Calculated properties

Formula; Symmetry; Case; Theory; Remark; Result
In3Al2Sb5; I-4m2; neutral antimony vacancy defect (next to 2 Al and 2 In), 30 atoms/cell; r2SCAN+rVV10; doubtful: the moment doesn't fit the electron count, so bands are partly filled on this k-mesh; "total spin magnetic moment of the cell 0.652 μ_B; largest local spin magnetic moment μ_spin 0.079 μ_B"
stannite-type Cu2HgGeS4; -; bromine substituting for sulfur, on 1 of 16 sublattice sites; DFT (PBEsol); -; computed ε(lowest unoccupied) − ε(highest occupied) 0.000 eV